First-principles data

Calculations on SnSe in I4/m, no. 87 (pressure: 1 GPa) with PBEsol yield an electron effective mass m* of 0.39 m0.

Calculations on SrNiYTaO6 in F-43m with HSE06 (remark: doubtful: two programs disagree under PBEsol) yield an electron effective mass m* of 0.70 m0.